compound, symmetry, case, theory, remark, result
amorphous indium gallium zinc oxide with an atomic ratio of In:Ga:Zn = 3:2:1, -, "O atom (bonded to 3 In at 2.08 to 2.26 Å), defect-free, quenched sample 7", r2SCAN with semicore states, such values missed their lab check; a learned potential made the glass, C_Q (e²qQ/h) of ¹⁷O 5.64 MHz
monoclinic HfO2, P21/c, "S on O's site next to Sr on Hf's site, charge -2, on the O site with 3 Hf at 2.04 to 2.14 Å, atom: S with 4 Hf at 2.39 to 3.17 Å, 7 O at 2.64 to 2.98 Å and 1 Sr at 2.77 Å, part of the defect", DFT (r2SCAN), -, ground-state Bader charge of S -1.16 e
CH3CHOH adsorbed on the (0001) surface of Ru precovered with 1.9 chd per nm², -, "1.59 nm² cell, chd: 1,3-cyclohexadiene", RPBE//rev-vdW-DF2, the same calculation in rev-vdW-DF2 missed its lab check on clean surfaces; the clean surface's cell may differ in width, change in adsorption energy relative to the clean surface (positive = weaker binding) 0.34 eV
gaseous CBr3, -, name: tribromomethyl radical, binary-encounter-Bethe (BEB) theory on G0W0 levels//ωB97X-D3(BJ), this method missed its lab check, peak total electron-impact ionisation cross-section 14.6 Å²
"surface reaction SiHI2* → SiI2* + H* on CsCl-type RuSi (110), Ru/Si-terminated, carrying 10.3 Si per nm² beforehand", -, 0.97 nm² cell, RPBE//rev-vdW-DF2, "the saddle has no imaginary mode on a rigid slab; the barrier may be too low, as DFT didn't follow the whole path", "activation energy from the adsorbed reactant 0.99 eV; activation energy of the reverse reaction from the separately adsorbed products 1.68 eV; change in apparent activation energy relative to the clean surface, both measured from the gas phase 1.13 eV"
a-GaZnO (Ga:Zn = 1:1), -, "Ga atom (bonded to 4 O at 1.80 to 1.90 Å), defect-free, quenched sample 5", LAK on r2SCAN geometries, such values missed their lab check; a learned potential made the glass, NQCC C_Q for Ga-71 15.9 MHz
"(OH + H)/Ge(100)-(2×1) (one pair on each dimer, every OH on the same side of the row)", -, "etch step (*Ge)2(*GeH)Ge(OH) + HBr(g) → (*Ge)2(*GeH)GeBr + H2O(g) (HBr replacing OH), at the Ge that starts bonded to O at 1.80, Ge at 2.44, Ge at 2.45 and Ge at 2.52 Å, whose 1.80 Å bond breaks, 1.28 nm² cell", transition-state theory on HSE06-D3(BJ)//r2SCAN+rVV10 with a CCSD(T) cluster correction, r2SCAN+rVV10 missed its lab check on barriers; a higher saddle may lie on the way; the saddle covers only a later part of the step, log10 of the reaction rate per free site in s⁻¹ from the gas phase at 1 Torr and 600 °C 4.3
amorphous In-Zn oxide (In:Zn = 2:1), -, "In atom (bonded to 7 O; 3.89 Å from the defect) at interstitial H (charge -1; as H on metal; nearest metals In at 1.8 Å, Zn at 2.2 Å, Zn at 2.5 Å, In at 2.7 Å and In at 3.0 Å)", DFT (r2SCAN), "not checked against measurements; a learned potential made the glass; usually not the lowest form at this charge; includes a lasting rearrangement of the glass; without the cell's charged background, about 0.2 eV higher per unit of positive charge; with the core hole its sign may differ", "initial-state In 1s core-level binding energy shift relative to the In average in the defect-free film 0.13 eV; In 1s BE shift (initial state only, same atom, defective minus pristine) 0.03 eV"